Calculated properties

AuCuGa (space group P3m1) by HSEsol → theoretical band gap 0.00 eV